r2SCAN meta-GGA gives the (110) surface plane of AuTh₂ in I4/mcm an E_surf of 1.4 J/m².
r2SCAN meta-GGA gives Ba₃Sb₂O₃ in P6₃mc an E_f of -2.1 eV per atom.